Calculated properties

monoclinic NaFeO2 in C2/m, no. 12 was studied in DFT-PBEsol (remark: doubtful), where its lattice constant b equals 2.952 Å and its mean distance to the nearest neighbour equals 2.090 Å.
A two-dimensional structure of HSnPO3 was studied in DFT-PBEsol (remark: doubtful), where its lattice constant b equals 6.139 Å.